First-principles data

| compound | case | functional | remark | segregation energy from the film's middle (negative if favorable) [eV per La] |
|---|---|---|---|---|
| unsupported ultrathin film of alpha-phase Al2O3 (corundum, R-3c) consisting of 7 cation layers parallel to (0001) | Miller-indexed on a 4.8 × 4.8 × 13.0 Å cell, 2×2 surface supercell, no adsorbates, 1 La replacing Al per 78 Å² cell in the first subsurface cation layer | PBEsol on r2SCAN+rVV10 geometries | the same calculation in r2SCAN+rVV10 missed its lab check | -1.516 |
| unsupported 6-cation-layer HfO2 (-111) slab cleaved from the monoclinic P21/c phase | 2 H2O per face per 44 Å² cell, with 2 La substituting Hf and 1 O vacancy in the same cell, dopants in cation layer 2 | r2SCAN+rVV10 | this method missed its lab check | -0.146 |